According to r2SCAN, the barium strontium lead sulfide Ba<sub>3</sub>SrPb<sub>2</sub>S<sub>8</sub> (space group No. 5) has a crystal density of 4.576 g/cm3, a mean NN distance of 2.659 Å, a cell length a of 10.76 Å, a lattice parameter b of 7.669 Å, a unit-cell parameter c of 10.29 Å and an angle β between the conventional lattice vectors a and c of 91.13 degrees. According to r2SCAN, L21 TaCo<sub>2</sub>Ga ((001)-plane biaxial strain: -1.2%) has a crystal density of 11.97 g/cm3, a mean NN distance of 2.551 Å, a distance from tantalum to the closest atom in its first coordination shell of 2.551 Å, a longest Ta bond length in the first coordination shell of 2.551 Å and an ε<sub>⊥</sub> (normal to the (001) plane) of 1.378 %. At the HSE06+D3 level, tellurium disulfide (space group No. 164) shows a crystal density of 4.291 g/cm3, a mean NN distance of 2.653 Å, a cell length a of 3.771 Å, a unit-cell parameter c of 6.025 Å and a d<sub>min</sub>(Te–any atom) of 2.653 Å. According to HSE06, the strontium titanium niobium oxide SrTiNb<sub>2</sub>O<sub>8</sub> (space group No. 12) has a crystal density of 3.919 g/cm3, a mean NN distance of 1.892 Å, a cell length a of 9.061 Å, a lattice parameter b of 5.864 Å, a unit-cell parameter c of 7.166 Å and an angle β between the conventional lattice vectors a and c of 89.37 degrees. At the PBEsol level, Fe2SnGe (space group Fm-3m) shows a crystal density of 9.499 g/cm3, a mean NN distance of 2.581 Å, a cell length a of 5.962 Å and a mean bond length between the Sn site and its 8 nearest neighbours of 2.581 Å. According to r2SCAN, intermetallic ZrZnAg (space group No. 107) has a crystal density of 8.184 g/cm3, a mean NN distance of 2.767 Å, a cell length a of 3.103 Å, a unit-cell parameter c of 11.15 Å and a mean bond length between the Zn site and its 10 nearest neighbours of 2.858 Å. According to r2SCAN, intermetallic NiAl<sub>7</sub> (space group No. 12) has a crystal density of 3.457 g/cm3, a mean NN distance of 2.690 Å, a cell length a of 9.616 Å, a lattice parameter b of 5.538 Å, a unit-cell parameter c of 4.750 Å and an angle β between the conventional lattice vectors a and c of 109.9 degrees. At the r2SCAN level, the lithium magnesium titanium selenide Li<sub>2</sub>MgTiSe<sub>4</sub> (space group No. 10) shows a crystal density of 4.273 g/cm3, a mean NN distance of 2.632 Å, a cell length a of 6.568 Å, a lattice parameter b of 3.759 Å, a unit-cell parameter c of 6.678 Å and an angle β between the conventional lattice vectors a and c of 108.6 degrees. According to r2SCAN, Cu2CdSiSeTe3 (space group Cm) has a crystal density of 5.706 g/cm3, a mean NN distance of 2.484 Å, a cell length a of 8.536 Å, a lattice parameter b of 8.568 Å, a unit-cell parameter c of 7.158 Å and an angle β between the conventional lattice vectors a and c of 125.8 degrees. According to r2SCAN, intermetallic MgSn<sub>2</sub> (space group No. 155) has a crystal density of 5.808 g/cm3, a mean NN distance of 3.222 Å, a cell length a of 5.724 Å, a unit-cell parameter c of 15.82 Å and a mean bond length between the Sn site and its 12 nearest neighbours of 3.282 Å. At the r2SCAN level, ordered Ba<sub>0.5</sub>Sr<sub>0.5</sub>O<sub>2</sub> (space group No. 47) (1/1 superlattice) shows a crystal density of 4.739 g/cm3, a mean NN distance of 1.883 Å, a cell length a of 4.381 Å, a lattice parameter b of 4.533 Å, a unit-cell parameter c of 5.099 Å and an average distance from Sr to its 8 nearest neighbors of 2.659 Å. According to PBEsol, erbium dialuminide (space group No. 191) has a crystal density of 6.048 g/cm3, a mean NN distance of 2.795 Å, a cell length a of 4.554 Å, a unit-cell parameter c of 3.382 Å and a mean bond length between the Er site and its 14 nearest neighbours of 3.163 Å. Experimentally, ErAl2 (Fd-3m) has a density of 6.203 g/cm³ (X-ray density). At the r2SCAN level, K2RbBiF6 (space group R3) shows a crystal density of 3.913 g/cm3, a mean NN distance of 2.383 Å, a cell length a of 6.646 Å, a unit-cell parameter c of 16.20 Å, an average distance from Rb to its 6 nearest neighbors of 2.800 Å and an average distance from K to its 6 nearest neighbors of 2.658 Å. At the r2SCAN level, ZrGe<sub>3</sub>Si<sub>2</sub>N<sub>8</sub> (space group No. 166) shows a crystal density of 5.630 g/cm3, a mean NN distance of 1.869 Å, a cell length a of 5.847 Å, a unit-cell parameter c of 14.27 Å and a mean bond length between the Zr site and its 6 nearest neighbours of 2.125 Å. According to r2SCAN, the rhodium platinum boride RhPt<sub>3</sub>B<sub>4</sub> (space group No. 21) has a crystal density of 11.20 g/cm3, a mean NN distance of 1.932 Å, a cell length a of 5.357 Å, a lattice parameter b of 7.558 Å, a unit-cell parameter c of 5.358 Å and an average distance from Pt to its 4 nearest neighbors of 2.174 Å. According to r2SCAN, intermetallic HfCuNiAl (space group No. 216) has a crystal density of 9.603 g/cm3, a mean NN distance of 2.640 Å, a cell length a of 6.097 Å and a mean bond length between the Cu site and its 8 nearest neighbours of 2.640 Å.